Task: estimate the rev-vdW-DF2 result for V2B3 [Cmcm] (remark: not checked against measurements).
Answer: harmonic-level free energy change on formation from the elements at 200 °C -0.786 eV atom⁻¹, harmonic-level free energy change on formation from the elements at 300 °C -0.781 eV atom⁻¹ and harmonic-level free energy change on formation from the elements at 400 °C -0.776 eV atom⁻¹

Task: estimate the r2SCAN+rVV10//rev-vdW-DF2 result for Nb<sub>3</sub>Si<sub>2</sub> [P4/mbm] (remark: not checked against measurements).
Answer: harmonic-level free energy change on formation from the elements at 200 °C -0.697 eV atom⁻¹, harmonic-level free energy change on formation from the elements at 300 °C -0.692 eV atom⁻¹ and harmonic-level free energy change on formation from the elements at 400 °C -0.687 eV atom⁻¹